DFT results

Al1 Co1 Mn2 (P4mm) was studied in DFT-r2SCAN, where its nearest neighbours (Co–Al) equals 2.48 Å, its nearest neighbours (Mn–Co) equals 2.51 Å and its nearest neighbours (Mn–Mn) equals 2.57 Å.

Within DFT-r2SCAN, Mg6Ga8Al (R-3) is found to have a nearest neighbours (Ga–Ga) of 2.63 Å, a nearest neighbours (Mg–Ga) of 2.76 Å and a nearest neighbours (Mg–Al) of 2.98 Å.

In9 Ir4 La11 (Cmmm) was studied in DFT-r2SCAN, where its nearest neighbours (La–Ir) equals 2.84 Å, its nearest neighbours (Ir–In) equals 3.01 Å and its nearest neighbours (La–In) equals 3.35 Å.

Within r2SCAN+rVV10, Rb2Sn2SbAs (P3m1) is found to have a nearest neighbours (Sn–As) of 2.78 Å, a nearest neighbours (Sn–Sb) of 2.87 Å, a nearest neighbours (Rb–As) of 3.43 Å and a nearest neighbours (Rb–Sb) of 3.62 Å.

Within r2SCAN+U, Na2MnO2 (C2/c) is found to have a nearest neighbours (Mn–O) of 2.04 Å and a nearest neighbours (Na–O) of 2.21 Å.

Within DFT-r2SCAN, ScZrIr2 (P4/mmm) is found to have a nearest neighbours (Sc–Ir) of 2.81 Å and a nearest neighbours (Zr–Ir) of 2.83 Å.

Within DFT-r2SCAN, Sr3Ni4Ga4 (I-43m) is found to have a nearest neighbours (Ni–Ga) of 2.41 Å and a nearest neighbours (Sr–Ga) of 3.09 Å.

Co1 Mn3 (Cmcm) was studied in DFT-r2SCAN, where its nearest neighbours (Mn–Mn) equals 2.50 Å and its nearest neighbours (Mn–Co) equals 2.52 Å.

Ce2 Ga1 Rh2 (P-1) was studied in DFT-r2SCAN, where its nearest neighbours (Rh–Ga) equals 2.54 Å and its nearest neighbours (Ce–Rh) equals 2.62 Å.

Within r2SCAN+rVV10, Mo1 Nb2 S4 Se2 (Cm) is found to have a nearest neighbours (Nb–S) of 2.47 Å and a nearest neighbours (Mo–Se) of 2.53 Å.

Sr10Bi3Sb3 (P-62m) was studied in r2SCAN+rVV10, where its nearest neighbours (Sr–Bi) equals 3.29 Å and its nearest neighbours (Sr–Sb) equals 3.29 Å.

Rh1 Sc5 Zn4 (P4/mmm) was studied in DFT-r2SCAN, where its nearest neighbours (Sc–Rh) equals 2.80 Å and its nearest neighbours (Sc–Zn) equals 2.87 Å.

Within DFT-r2SCAN, Y2Pd2Sn (Cmmm) is found to have a nearest neighbours (Pd–Pd) of 2.74 Å, a nearest neighbours (Pd–Sn) of 2.77 Å and a nearest neighbours (Y–Pd) of 2.92 Å.

Cl8 Cs1 Cu2 Ni1 (P-3) was studied in r2SCAN+U+rVV10, where its nearest neighbours (Cu–Cl) equals 2.18 Å, its nearest neighbours (Ni–Cl) equals 2.38 Å and its nearest neighbours (Cs–Cl) equals 3.57 Å.

Within DFT-r2SCAN, Ru2Ge3 (Pbcn) is found to have a nearest neighbours (Ru–Ge) of 2.40 Å.

Within DFT-r2SCAN, Ba1 Cu6 Sn2 (P4/mmm) is found to have a nearest neighbours (Cu–Cu) of 2.50 Å, a nearest neighbours (Cu–Sn) of 2.62 Å and a nearest neighbours (Ba–Sn) of 3.51 Å.

Within r2SCAN+rVV10, C₁₃SbN₂H₁₁Br₂ (Cm) is found to have a nearest neighbours (H–C) of 1.08 Å, a nearest neighbours (N–C) of 1.33 Å, a nearest neighbours (C–C) of 1.36 Å, a nearest neighbours (C–Sb) of 2.14 Å and a nearest neighbours (H–Br) of 2.66 Å.

Mo3 Sb2 Ti3 (R32) was studied in DFT-r2SCAN, where its nearest neighbours (Ti–Mo) equals 2.55 Å and its nearest neighbours (Ti–Sb) equals 2.83 Å.

Within DFT-r2SCAN, Cr3 Ge1 Ta2 (R-3m) is found to have a nearest neighbours (Cr–Cr) of 2.42 Å, a nearest neighbours (Cr–Ge) of 2.48 Å and a nearest neighbours (Ta–Ge) of 2.85 Å.

Hf2 Na2 Sn1 Te6 (C2/m) was studied in r2SCAN+rVV10, where its nearest neighbours (Hf–Te) equals 2.90 Å, its nearest neighbours (Sn–Te) equals 3.10 Å and its nearest neighbours (Na–Te) equals 3.18 Å.

Within DFT-r2SCAN, Cu1 S10 Ti5 (P-1) is found to have a nearest neighbours (Ti–S) of 2.38 Å and a nearest neighbours (Cu–S) of 2.46 Å.

Au5 Sc1 Y4 (P4/mmm) was studied in DFT-r2SCAN, where its nearest neighbours (Sc–Au) equals 2.95 Å and its nearest neighbours (Y–Au) equals 3.09 Å.

As1 Mg2 Ni3 (P6₃/mmc) was studied in DFT-r2SCAN, where its nearest neighbours (Ni–As) equals 2.38 Å and its nearest neighbours (Mg–Ni) equals 2.73 Å.

Y3Mg3PtCu2 (P-62m) was studied in DFT-r2SCAN, where its nearest neighbours (Mg–Pt) equals 2.73 Å, its nearest neighbours (Mg–Cu) equals 2.84 Å and its nearest neighbours (Y–Pt) equals 3.00 Å.